Li4AgCl5 (R3m, No. 160) by r²SCAN => lowest optical-branch frequency at the BZ center (negative for an imaginary mode) 19.12 cm^-1, average high-frequency dielectric constant 2.615, zero-frequency electronic refractive index (directional average) 1.617, linear birefringence (e-ray index minus o-ray index) 0.001
Tl6MoO12 (R-3) by SCAN+rVV10 => computed bandgap 0.5 eV
Hf2TiGeC4 (P3m1, No. 156) by PBEsol+DMFT => maximum long-time d-shell magnetic moment in the paramagnetic phase 0.000 μB, maximum equal-time d-shell moment 1.462 μB
Cu4Cd2SiGeS8 (Pm, No. 6) by r²SCAN => formation energy -0.6 eV per atom
ScPtPd2 (P4/mmm) by LDA => formation energy -1.0 eV per atom
MgP4 (P21/c, No. 14), at 10 GPa by M06-HF => computed minimum direct band gap 4.894 eV
HgZnSe2 (Pmc21) by PBEsol => lowest optical-branch frequency at the BZ center (negative for an imaginary mode) 22.90 cm^-1, average κL at room temperature 1.769 W/(m K), lattice thermal conductivity (κxx + κyy + κzz)/3 at room temperature with one isotope per element 1.781 W/(m K)
MgBe5S2Te4 (P3m1), -3% uniaxial strain along [0001] by PBEsol => total energy per atom referenced to zero strain 7.673 meV/atom, axial stress under uniaxial loading (tensile positive) -3.922 GPa